Q: What does r²SCAN molecular dynamics give for the recoil ejection of SiH from the surface of H/Si(110) with one H atop every surface Si atom (kick 25° from the outward normal at a random open azimuth to the group SiH as a whole, which has 3 Si-Si bonds to the surface and whose Si lies 1.22 Å below the highest atom, 1.25 nm² cell at 0 K) (remark: this method missed its lab check on differences between elements' cohesive energies)?
A: The recoil ejection threshold is 11.1 eV and the recoil threshold in units of the frozen-atom removal energy is 1.52.

Task: estimate the r²SCAN molecular dynamics result for the recoil ejection of OH from the surface of hydroxylated monoclinic HfO2(001), with 7.6 bridging OH per nm² (COM kick to OH along the outward normal, 2 O-Hf bonds to slab, group's O at depth 0.51 Å from topmost atom, A_cell = 1.06 nm², T = 0 K) (remark: not checked against measurements; the threshold for a recoil of one of its atoms alone could be quite different).
Answer: recoil ejection threshold 7.63 eV and recoil threshold in units of the frozen-atom removal energy 1.25